Computed values

| compound | case | theory | remark | reaction energy (to the adsorbed products) [eV] | reaction energy (to the separated products) [eV] | desorption energy of the gaseous product [eV] |
|---|---|---|---|---|---|---|
| amorphous HfO2 film surface with an areal OH density of 6.7/nm² | reaction C8H11O3Si* + H* → C8H12O3Si at a full inhibitor layer of trimethoxy(phenyl)silane (bound by SiPh(OMe)3 + H* → SiC8H11O2* + CH4O; 2.5 per nm²), in-plane cell area 1.19 nm² | rev-vdW-DF2//r²SCAN+rVV10 | r2SCAN+rVV10 missed its lab check on layers' densities and losses; one patch of a glass that a learned potential made | 0.72 | 1.86 | 1.14 |